Simulation summary

Calculations on substitutional Rh in Cu (#225) (1 in every 27 substituted) with HSEsol (remark: doubtful) yield a DOS within ~0.4 eV of EF of 0.197 states/eV per atom.
Calculations on Ti5Sn4 (P63/mcm) with HISS yield a DOS within ~0.4 eV of EF of 0.505 states/eV per atom.
With DFT (PBEsol), we obtain for a neutral Pd antisite on the As site in BiPd₇As₂ (#69) (30-atom simulation cell, with respect to the elemental phases) a defect formation enthalpy ΔHf of 2.05 eV.
With DFT (PBEsol), we obtain for FeNbP (#62) a lattice parameter along the a axis of 6.085 Å, a b-axis lattice constant of 3.558 Å, a unit-cell edge length c of 6.877 Å, a calculated density of 8.018 g cm⁻³, a mean NN distance of 2.337 Å and a closest atom–atom distance of 2.226 Å.